LAK + Boltzmann transport with a constant mean free path predicts that PdSn3 [Cmce] (r2SCAN structure, axes b < c < a) (remark: not checked against measurements) has a relative resistivity change in a transverse magnetic field (orbital effect, averaged over three axes, B times mean free path of 100 T nm) of 4.8 %, a relative resistivity change in a transverse magnetic field (orbital effect, averaged over three axes, B times mean free path of 1000 T nm) of 84 %, a longitudinal Lorentz-force magnetoresistance Δρ/ρ0 (three-axis mean, B × mean free path = 100 T nm) of 2.5 % and a longitudinal Lorentz-force magnetoresistance Δρ/ρ0 (three-axis mean, B × mean free path = 1000 T nm) of 30 %.